Computed values

Formula, Space group, System, Functional, V/N [Å³ per atom]
Ti3Mo4, I4/mmm, +1.6% biaxial strain in the (001) plane, PET-MAD-S 1.6 (machine-learned potential), 16.4
silver bromide AgBr3, R-3m, -, GFN1-xTB (tight binding), 31.5
Co-Au-Cu compound CoAuCu4, Pmmm, -, PET-OMat-S (machine-learned potential), 12.8
Pb2GeS3, Amm2, -, r2SCAN meta-GGA, 24.4